| crystal | space group | functional | result |
|---|---|---|---|
| ordered Mg0.25Zn0.75S | P-43m | HSEsol | high-frequency dielectric constant 4.86; frequency of the lowest-lying optic mode at the zone centre 93 cm-1; ω_max(Γ) with LO–TO splitting 402 cm-1 |
| Ba8ZrTi7O24 | I4mm | r2SCANh | high-frequency dielectric constant 5.02; frequency of the lowest-lying optic mode at the zone centre -182 cm-1; ω_max(Γ) with LO–TO splitting 817 cm-1 |
| Ca2Al2O5 | Ima2 | r²SCAN | high-frequency dielectric constant 3.21; wavenumber of the softest optical phonon 161 cm-1; ω_max(Γ) with LO–TO splitting 900 cm-1; 1/ε∞ − 1/ε_0 0.225 |
| LiSbO3 | Pnna | HSE06 | high-frequency dielectric constant 3.40; frequency of the lowest-lying optic mode at the zone centre 79 cm-1; ω_max(Γ) with LO–TO splitting 812 cm-1 |
| Sc3AlO6 | Ia-3 | HSE06 | high-frequency dielectric constant 3.74; frequency of the lowest-lying optic mode at the zone centre 183 cm-1; ω_max(Γ) with LO–TO splitting 751 cm-1; mean polar phonon frequency 380 cm-1 |
| BaLu2Te4 | Pnma | r²SCAN | high-frequency dielectric constant 7.55; frequency of the lowest-lying optic mode at the zone centre 31 cm-1; ω_max(Γ) with LO–TO splitting 168 cm-1; lowest polar transverse optical phonon frequency ωTO 83 cm-1; static birefringence Δn(0) 0.245 |
| ordered Mg0.5Cd0.5O | R-3m | HSEsol | high-frequency dielectric constant 3.96; frequency of the lowest-lying optic mode at the zone centre 165 cm-1; ω_max(Γ) with LO–TO splitting 619 cm-1 |
| HfOS | P2_13 | r²SCAN | high-frequency dielectric constant 6.52; frequency of the lowest-lying optic mode at the zone centre 108 cm-1; ω_max(Γ) with LO–TO splitting 633 cm-1 |
| Y2ZrO5 | P2_1/c | r²SCAN | high-frequency dielectric constant 4.21; frequency of the lowest-lying optic mode at the zone centre 76 cm-1; ω_max(Γ) with LO–TO splitting 742 cm-1 |
| Hf7TiO16 | P1 | r2SCANh | high-frequency dielectric constant 4.69; frequency of the lowest-lying optic mode at the zone centre 98 cm-1; ω_max(Γ) with LO–TO splitting 814 cm-1 |
| Sc6WO12 | R-3 | r²SCAN | high-frequency dielectric constant 4.82; frequency of the lowest-lying optic mode at the zone centre 135 cm-1; ω_max(Γ) with LO–TO splitting 840 cm-1; mean polar phonon frequency 196 cm-1 |
| brownmillerite Sr2In2O5 | Ima2 | r²SCAN | high-frequency dielectric constant 3.86; frequency of the lowest-lying optic mode at the zone centre 77 cm-1; ω_max(Γ) with LO–TO splitting 687 cm-1 |
| Sr12Al14O33 | I-4 | r2SCAN0 | high-frequency dielectric constant 2.53; frequency of the lowest-lying optic mode at the zone centre -39 cm-1; ω_max(Γ) with LO–TO splitting 940 cm-1 |
| MnInAlS4 | Pnma | PBEsol+U, on the structure from r2SCAN | high-frequency dielectric constant 7.38 |
| CaNd2ZrN4 | Fmm2 | r²SCAN | high-frequency dielectric constant 8.14; frequency of the lowest-lying optic mode at the zone centre 136 cm-1; ω_max(Γ) with LO–TO splitting 585 cm-1; mean polar phonon frequency 230 cm-1 |
| Tl2ZnSnS4 | I-42m | r²SCAN | high-frequency dielectric constant 7.29 |
| Sr4As2O | I4/mmm | r2SCANh | high-frequency dielectric constant 6.39; frequency of the lowest-lying optic mode at the zone centre 55 cm-1; ω_max(Γ) with LO–TO splitting 400 cm-1 |
| Bi4O7 | P-1 | HSE06 | high-frequency dielectric constant 5.42; frequency of the lowest-lying optic mode at the zone centre 44 cm-1; ω_max(Γ) with LO–TO splitting 684 cm-1 |
| Na2Ga2GeS6 | Fdd2 | r²SCAN | high-frequency dielectric constant 4.28; frequency of the lowest-lying optic mode at the zone centre 38 cm-1; ω_max(Γ) with LO–TO splitting 416 cm-1; mean polar phonon frequency 98 cm-1 |
| GeSb12O20 | I23 | r²SCAN | high-frequency dielectric constant 5.68; wavenumber of the softest optical phonon -51 cm-1; ω_max(Γ) with LO–TO splitting 705 cm-1 |
| AgIn(SeO4)2 | C2/m | r²SCAN | high-frequency dielectric constant 3.28; frequency of the lowest-lying optic mode at the zone centre 41 cm-1; ω_max(Γ) with LO–TO splitting 960 cm-1; lowest polar transverse optical phonon frequency ωTO 41 cm-1; static birefringence Δn(0) 1.11 |
| Bi4ZnO9 | P2/c | r²SCAN | high-frequency dielectric constant 6.11; frequency of the lowest-lying optic mode at the zone centre 45 cm-1; ω_max(Γ) with LO–TO splitting 629 cm-1; lowest polar transverse optical phonon frequency ωTO 74 cm-1; static birefringence Δn(0) 1.62 |
| RhBO3 | R-3c | PBE0 | high-frequency dielectric constant 5.17; frequency of the lowest-lying optic mode at the zone centre 287 cm-1; ω_max(Γ) with LO–TO splitting 1386 cm-1 |
| ZrSnO4 | Cmmm | PBE0 | high-frequency dielectric constant 4.05; frequency of the lowest-lying optic mode at the zone centre 134 cm-1; ω_max(Γ) with LO–TO splitting 777 cm-1 |